Computed values

r2SCAN gives MgHfPt2 in Fm-3m, cubic an elastic constant C11 of 203 GPa, an elastic constant C12 of 155 GPa and an elastic constant C44 of 71.3 GPa.
r2SCAN predicts that Hf4Fe3Ir in Pmmm, orthorhombic has an elastic constant C11 of 284 GPa, an elastic constant C12 of 123 GPa, an elastic constant C13 of 115 GPa, an elastic constant C22 of 268 GPa, an elastic constant C23 of 127 GPa and an elastic constant C33 of 264 GPa.
r2SCAN+rVV10 predicts that C14H18O3 in P1, triclinic has an elastic constant C44 of 7.9 GPa, an elastic constant C55 of 8.0 GPa, an elastic constant C66 of 6.7 GPa, an elastic constant C14 of 3.2 GPa, an elastic constant C15 of -0.9 GPa and an elastic constant C16 of -2.1 GPa.
r2SCAN+rVV10 predicts that Ca3MgSe4 in P4/mmm, tetragonal has an elastic constant C11 of 104 GPa, an elastic constant C12 of 40.0 GPa, an elastic constant C13 of 23.2 GPa, an elastic constant C33 of 125 GPa, an elastic constant C44 of 31.8 GPa and an elastic constant C66 of 51.1 GPa.
r2SCAN gives wilkmanite (trinickel tetraselenide) an elastic constant C46 of -6.1 GPa.
r2SCAN+U+rVV10 predicts that NaFe2(SO3)2(OH)·H2O in P-1, triclinic has an elastic constant C24 of -8.5 GPa, an elastic constant C25 of -0.1 GPa, an elastic constant C26 of 1.8 GPa, an elastic constant C34 of -15.3 GPa, an elastic constant C35 of 0.5 GPa and an elastic constant C36 of 4.5 GPa.
r2SCAN predicts that Y2SiO4(CO3) in P-1 has an elastic constant C24 of -1.3 GPa, an elastic constant C25 of -3.2 GPa, an elastic constant C26 of 12.0 GPa, an elastic constant C34 of 16.5 GPa, an elastic constant C35 of 5.6 GPa and an elastic constant C36 of 4.1 GPa.
r2SCAN gives (NH4)2In2B2P4O16(OH)2 in P-1, triclinic an elastic constant C24 of -5.1 GPa, an elastic constant C25 of -0.6 GPa, an elastic constant C26 of -6.4 GPa, an elastic constant C34 of -14.2 GPa, an elastic constant C35 of 11.0 GPa and an elastic constant C36 of -10.5 GPa.
r2SCAN gives Mn2Pt5Zn in Pbam, orthorhombic an elastic constant C44 of 110 GPa, an elastic constant C55 of 111 GPa and an elastic constant C66 of 50.7 GPa.
r2SCAN gives Bi2MgIrO6 in P21/c, monoclinic an elastic constant C44 of 76.8 GPa, an elastic constant C55 of 65.3 GPa, an elastic constant C66 of 56.5 GPa, an elastic constant C15 of -1.6 GPa, an elastic constant C25 of -6.6 GPa and an elastic constant C35 of -3.2 GPa.
r2SCAN predicts that Zr2Pt9Zn in P4/mmm, tetragonal has an elastic constant C11 of 334 GPa, an elastic constant C12 of 186 GPa, an elastic constant C13 of 191 GPa, an elastic constant C33 of 331 GPa, an elastic constant C44 of 117 GPa and an elastic constant C66 of 112 GPa.
r2SCAN+rVV10 gives H5As3O10 in P-1 an elastic constant C45 of -2.2 GPa, an elastic constant C46 of -12.5 GPa and an elastic constant C56 of 9.4 GPa.
r2SCAN gives titanium(III) sulfide (Ti2S3) in C2/m, monoclinic an elastic constant C46 of 13.8 GPa.
r2SCAN gives RuSbP in Pmn21, orthorhombic an elastic constant C11 of 258 GPa, an elastic constant C12 of 104 GPa, an elastic constant C13 of 37.5 GPa, an elastic constant C22 of 293 GPa, an elastic constant C23 of 101 GPa and an elastic constant C33 of 371 GPa.
r2SCAN gives LiLa(CN2)2 in P21/m, monoclinic an elastic constant C46 of -4.0 GPa.
r2SCAN predicts that NiAu2Ga2 in P21/m, monoclinic has an elastic constant C46 of -1.8 GPa.
r2SCAN+rVV10 predicts that C9H10ClNO in P-1, triclinic has an elastic constant C44 of 5.1 GPa, an elastic constant C55 of 5.8 GPa, an elastic constant C66 of 7.1 GPa, an elastic constant C14 of -0.9 GPa, an elastic constant C15 of 0.1 GPa and an elastic constant C16 of 5.7 GPa.
r2SCAN predicts that Ba2RhIrGa6 in C2/m, monoclinic has an elastic constant C11 of 137 GPa, an elastic constant C12 of 55.9 GPa, an elastic constant C13 of 70.8 GPa, an elastic constant C22 of 103 GPa, an elastic constant C23 of 66.2 GPa and an elastic constant C33 of 114 GPa.
r2SCAN predicts that potassium pentavanadate (K3V5O14) in P31m, trigonal has an elastic constant C11 of 139 GPa, an elastic constant C12 of 74.7 GPa, an elastic constant C13 of 22.8 GPa, an elastic constant C33 of 27.0 GPa, an elastic constant C44 of 13.9 GPa and an elastic constant C15 of 0.3 GPa.
r2SCAN predicts that Sc4In2O9 in P-3c1, trigonal has an elastic constant C11 of 314 GPa, an elastic constant C12 of 159 GPa, an elastic constant C13 of 121 GPa, an elastic constant C33 of 255 GPa, an elastic constant C44 of 80.6 GPa and an elastic constant C14 of 8.9 GPa.
r2SCAN gives HfNbGaC in P-3m1, trigonal an elastic constant C11 of 324 GPa, an elastic constant C12 of 84.6 GPa, an elastic constant C13 of 100 GPa, an elastic constant C33 of 286 GPa, an elastic constant C44 of 120 GPa and an elastic constant C14 of 2.1 GPa.
r2SCAN predicts that barium orthoborate (Ba3(BO3)2) in C2/m, monoclinic has an elastic constant C46 of 6.7 GPa.
r2SCAN+U predicts that NaTi2O4 in Pnma has an elastic constant C11 of 267 GPa, an elastic constant C12 of 82.5 GPa, an elastic constant C13 of 98.2 GPa, an elastic constant C22 of 317 GPa, an elastic constant C23 of 89.7 GPa and an elastic constant C33 of 295 GPa.
r2SCAN predicts that Ni2GaSeS2 in P1, triclinic has an elastic constant C45 of -0.2 GPa, an elastic constant C46 of -10.9 GPa and an elastic constant C56 of -0.8 GPa.